{"formula": "amorphous In-Ga-Zn-O (In:Ga:Zn = 1:4:1)", "case": "O atom (neighbours Ga at 1.90 Å (which has 4 O), In at 2.15 Å (5 O), In at 2.15 Å (4 O), Zn at 2.21 Å (5 O); 2.62 Å from the defect) at an O vacancy (charge +1; the missing O was bonded to 1 In and 2 Ga; nearest metals In at 1.4 Å, Ga at 1.8 Å, Ga at 3.2 Å, Ga at 3.3 Å and Ga at 3.4 Å)", "xc": "HSE06 on r2SCAN geometries", "remark": "not checked against measurements; a learned potential made the glass; this form is never the stable one in HSE06", "contact hyperfine parameter for O-17 [MHz]": -41.0, "¹⁷O hyperfine principal value (smallest in magnitude) [MHz]": -29.7, "principal ¹⁷O HFCC (middle in magnitude) [MHz]": -29.8, "¹⁷O hyperfine tensor eigenvalue of greatest magnitude [MHz]": -63.5}
{"formula": "amorphous In-Ga-Zn-O (In:Ga:Zn = 1:3:2)", "case": "O atom (neighbours Ga at 1.89 Å (which has 3 O), Ga at 1.91 Å (4 O), Zn at 2.07 Å (4 O), In at 2.48 Å (6 O); 3.22 Å from the defect) at an O vacancy (charge +1; the missing O was bonded to 2 Ga and 1 Zn; nearest metals Ga at 1.7 Å, Zn at 2.9 Å, Ga at 3.0 Å, Ga at 3.1 Å and Ga at 3.3 Å)", "xc": "DFT-r2SCAN", "remark": "not checked against measurements; a learned potential made the glass; this form is never the stable one in HSE06", "contact hyperfine parameter for O-17 [MHz]": -52.5, "¹⁷O hyperfine principal value (smallest in magnitude) [MHz]": -42.6, "principal ¹⁷O HFCC (middle in magnitude) [MHz]": -42.7, "¹⁷O hyperfine tensor eigenvalue of greatest magnitude [MHz]": -72.3}
{"formula": "amorphous In-Ga-Zn oxide (In:Ga:Zn = 1:3:6)", "case": "O atom (neighbours Ga at 1.88 Å (which has 3 O), Zn at 2.04 Å (4 O), Zn at 2.10 Å (4 O), Zn at 2.16 Å (5 O); 3.1 Å from the defect) at an O vacancy (charge +1; the missing O was bonded to 1 Ga and 2 Zn; nearest metals Zn at 1.7 Å, Ga at 1.7 Å, Zn at 2.3 Å, Zn at 2.6 Å and Ga at 3.3 Å)", "xc": "LAK on r2SCAN geometries", "remark": "not checked against measurements; a learned potential made the glass; this form is never the stable one in HSE06", "contact hyperfine parameter for O-17 [MHz]": -34.5, "¹⁷O hyperfine principal value (smallest in magnitude) [MHz]": -21.8, "principal ¹⁷O HFCC (middle in magnitude) [MHz]": -22.2, "¹⁷O hyperfine tensor eigenvalue of greatest magnitude [MHz]": -59.4}
{"formula": "amorphous InGaZnO₄ (a-InGaZnO₄)", "case": "O atom (neighbours Ga at 1.78 Å (which has 3 O), Ga at 1.89 Å (6 O), Zn at 1.95 Å (4 O); 3.06 Å from the defect) at an O vacancy (charge +1; the missing O was bonded to 2 Ga and 1 Zn; nearest metals Ga at 1.7 Å, Ga at 1.8 Å, Zn at 2.0 Å, In at 3.7 Å and Zn at 3.8 Å)", "xc": "DFT-r2SCAN", "remark": "not checked against measurements; a learned potential made the glass; this form is never the stable one in HSE06", "contact hyperfine parameter for O-17 [MHz]": -34.4, "¹⁷O hyperfine principal value (smallest in magnitude) [MHz]": -24.6, "principal ¹⁷O HFCC (middle in magnitude) [MHz]": -24.8, "¹⁷O hyperfine tensor eigenvalue of greatest magnitude [MHz]": -53.9}
{"formula": "a-InZnO (In:Zn = 1:5)", "case": "O atom (neighbours Zn at 1.98 Å (which has 3 O), Zn at 2.01 Å (4 O), In at 2.11 Å (4 O), Zn at 2.14 Å (5 O); 2.71 Å from the defect) at an O vacancy (charge +1; the missing O was bonded to 1 In and 4 Zn; nearest metals Zn at 2.0 Å, Zn at 2.0 Å, Zn at 2.0 Å, In at 2.5 Å and Zn at 2.7 Å)", "xc": "DFT-r2SCAN", "remark": "not checked against measurements; a learned potential made the glass; it may ionize in a larger cell; this form is never the stable one in HSE06", "contact hyperfine parameter for O-17 [MHz]": -20.2, "¹⁷O hyperfine principal value (smallest in magnitude) [MHz]": -13.4, "principal ¹⁷O HFCC (middle in magnitude) [MHz]": -13.5, "¹⁷O hyperfine tensor eigenvalue of greatest magnitude [MHz]": -33.6}
{"formula": "a-InGaO (In:Ga = 3:1)", "case": "O atom (neighbours Ga at 1.91 Å (which has 5 O), In at 2.15 Å (5 O), In at 2.20 Å (5 O), In at 2.51 Å (6 O); 2.63 Å from the defect) at an O vacancy (charge +1; the missing O was bonded to 3 In and 1 Ga; nearest metals In at 2.1 Å, In at 2.1 Å, Ga at 2.4 Å, In at 2.6 Å and In at 3.6 Å)", "xc": "DFT-r2SCAN", "remark": "not checked against measurements; a learned potential made the glass; it may ionize in a larger cell; this form is never the stable one in HSE06", "contact hyperfine parameter for O-17 [MHz]": -47.2, "¹⁷O hyperfine principal value (smallest in magnitude) [MHz]": -39.6, "principal ¹⁷O HFCC (middle in magnitude) [MHz]": -39.6, "¹⁷O hyperfine tensor eigenvalue of greatest magnitude [MHz]": -62.3}
{"formula": "amorphous In-Ga-Zn-O (In:Ga:Zn = 2:1:2)", "case": "O atom (neighbours Ga at 2.01 Å (which has 5 O), In at 2.09 Å (3 O), In at 2.23 Å (6 O), In at 2.49 Å (6 O); 3.33 Å from the defect) at an O vacancy holding one H (charge 0; as H on metal; the missing O was bonded to 2 In and 1 Ga; nearest metals Ga at 1.6 Å, In at 1.8 Å, In at 3.2 Å, Ga at 3.2 Å and Zn at 3.5 Å)", "xc": "HSE06 on r2SCAN geometries", "remark": "not checked against measurements; a learned potential made the glass; this form is never the stable one in HSE06", "contact hyperfine parameter for O-17 [MHz]": -34.9, "¹⁷O hyperfine principal value (smallest in magnitude) [MHz]": -25.0, "principal ¹⁷O HFCC (middle in magnitude) [MHz]": -25.4, "¹⁷O hyperfine tensor eigenvalue of greatest magnitude [MHz]": -54.2}
{"formula": "a-GaZnO (Ga:Zn = 5:1)", "case": "O atom (neighbours Ga at 1.84 Å (which has 3 O), Ga at 1.87 Å (4 O), Ga at 1.94 Å (5 O); 2.93 Å from the defect) at an O vacancy holding one H (charge 0; as H on metal; the missing O was bonded to 2 Ga and 1 Zn; nearest metals Ga at 1.7 Å, Ga at 1.8 Å, Zn at 2.4 Å, Ga at 2.9 Å and Ga at 3.1 Å)", "xc": "DFT-r2SCAN", "remark": "not checked against measurements; a learned potential made the glass; this form is never the stable one in HSE06", "contact hyperfine parameter for O-17 [MHz]": -39.6, "¹⁷O hyperfine principal value (smallest in magnitude) [MHz]": -27.8, "principal ¹⁷O HFCC (middle in magnitude) [MHz]": -28.0, "¹⁷O hyperfine tensor eigenvalue of greatest magnitude [MHz]": -62.8}
{"formula": "amorphous In-Ga-Zn oxide (In:Ga:Zn = 2:3:1)", "case": "O atom (neighbours Ga at 1.87 Å (which has 4 O), Ga at 1.88 Å (4 O), Zn at 2.03 Å (4 O); 2.4 Å from the defect) at interstitial H (charge 0; as H on metal; nearest metals Zn at 1.8 Å, Ga at 2.2 Å, In at 2.5 Å, Ga at 3.2 Å and Ga at 3.4 Å)", "xc": "HSE06 on r2SCAN geometries", "remark": "a learned potential made the glass; the structure isn't a minimum in HSE06; this form is never the stable one in HSE06", "contact hyperfine parameter for O-17 [MHz]": -21.9, "¹⁷O hyperfine principal value (smallest in magnitude) [MHz]": -12.7, "principal ¹⁷O HFCC (middle in magnitude) [MHz]": -13.4, "¹⁷O hyperfine tensor eigenvalue of greatest magnitude [MHz]": -39.5}
{"formula": "a-GaZnO (Ga:Zn = 1:1)", "case": "O atom (neighbours Ga at 1.93 Å (which has 3 O), Zn at 1.96 Å (3 O), Zn at 2.01 Å (4 O), Zn at 2.18 Å (6 O); 2.59 Å from the defect) at an O vacancy holding one H (charge 0; as H on metal; the missing O was bonded to 2 Ga and 2 Zn; nearest metals Ga at 1.8 Å, Ga at 1.8 Å, Zn at 2.3 Å, Zn at 2.3 Å and Zn at 3.5 Å)", "xc": "HSE06 on r2SCAN geometries", "remark": "not checked against measurements; a learned potential made the glass; this form is never the stable one in HSE06", "contact hyperfine parameter for O-17 [MHz]": -74.2, "¹⁷O hyperfine principal value (smallest in magnitude) [MHz]": -61.5, "principal ¹⁷O HFCC (middle in magnitude) [MHz]": -62.3, "¹⁷O hyperfine tensor eigenvalue of greatest magnitude [MHz]": -98.7}
{"formula": "a-InGaO (In:Ga = 1:5)", "case": "O atom (neighbours Ga at 1.84 Å (which has 4 O), Ga at 1.84 Å (3 O), In at 2.19 Å (6 O); 2.59 Å from the defect) at an O vacancy (charge +1; the missing O was bonded to 3 Ga; nearest metals Ga at 1.7 Å, Ga at 1.8 Å, Ga at 2.3 Å, Ga at 2.7 Å and Ga at 3.4 Å)", "xc": "LAK on r2SCAN geometries", "remark": "not checked against measurements; a learned potential made the glass; the structure isn't a minimum in HSE06; this form is never the stable one in HSE06", "contact hyperfine parameter for O-17 [MHz]": -51.8, "¹⁷O hyperfine principal value (smallest in magnitude) [MHz]": -39.7, "principal ¹⁷O HFCC (middle in magnitude) [MHz]": -40.3, "¹⁷O hyperfine tensor eigenvalue of greatest magnitude [MHz]": -75.4}
{"formula": "amorphous In-Ga-Zn-O (In:Ga:Zn = 10:1:1)", "case": "O atom (neighbours Zn at 1.95 Å (which has 5 O), In at 2.09 Å (4 O), In at 2.21 Å (6 O); 2.86 Å from the defect) at an O vacancy (charge +1; the missing O was bonded to 3 In and 1 Zn; nearest metals In at 2.2 Å, In at 2.2 Å, Zn at 2.7 Å, In at 2.8 Å and Zn at 3.7 Å)", "xc": "LAK on r2SCAN geometries", "remark": "not checked against measurements; a learned potential made the glass; this form is never the stable one in HSE06", "contact hyperfine parameter for O-17 [MHz]": -75.0, "¹⁷O hyperfine principal value (smallest in magnitude) [MHz]": -57.0, "principal ¹⁷O HFCC (middle in magnitude) [MHz]": -57.0, "¹⁷O hyperfine tensor eigenvalue of greatest magnitude [MHz]": -110}